- amorphous InGaZnO$_{4}$ quenched at 3 K/ps, Zn atom (bonded to 4 O; 2.43 Å from the defect) at interstitial H (charge -1; as H on metal; nearest metals Ga at 1.6 Å, Zn at 2.0 Å, Zn at 2.4 Å, Ga at 3.1 Å and Zn at 3.1 Å): r²SCAN (remark: such values missed their lab check; a learned potential made the glass; usually not the lowest form at this charge) ⁶⁷Zn C_Q 21.5 MHz, η$_{Q}$ 0.40